Simulation summary

formula  symmetry  theory  formation energy [eV/atom]
CoIn2GaO6  Amm2  r2SCAN meta-GGA  -1.72
BaIn2RuO6  C2/m, #12  r2SCAN meta-GGA  -1.83